| Formula | Space group | System | Method | Result |
|---|---|---|---|---|
| Al2MgO4 | Imma, No. 74 | Zn-for-Al substitution (6-fold site), 1/8 substitution | r2SCAN meta-GGA | total spin magnetic moment of the cell 1 Bohr magnetons; largest local spin magnetic moment μ_spin 0.150 Bohr magnetons |
| 4H-Ge(0001) surface | - | H-passivated thin film, t = 13.1 Å | HSEsol | theoretical band-gap energy 0.87 eV |